First-principles data

Within MACE-MPA-0 (machine-learned potential), Ag2GeTe2O (space group Cmc21) (remark: without LO-TO splitting) is found to have a top zone-centre optical mode of 665 cm⁻¹.